First-principles data

r2SCAN+rVV10 predicts that the etch step (*N)SiF3 + H2O(g) → *NH + SiF3(OH)(g) (H2O breaking the last Si-N back bond; once the site has reacted with 2 HF) on amorphous Si3N4 with NH2 and NH surface densities of 4.3 and 4.3 nm⁻² (surface Si with pre-reaction bonds to F of 1.58, 1.58 and 1.58 Å and to N of 1.67 Å, of which the 1.67 Å one breaks, lateral cell area 1.16 nm²) (remark: its edge-sharing tetrahedra may be unusually reactive; one patch of a glass that a learned potential made; one site of one small amorphous model; the surface is metastable, as it has a lower form) has a newly formed N–H bond distance in the product state of 1.01 Å.